DFT-r2SCAN gives a neutral native Sr interstitial in Au2SrBa4O8 [#139] (30-atom cell) (remark: doubtful) a net spin moment of the cell of 1.93 μB and a largest spin moment on one atom of 0.436 μB.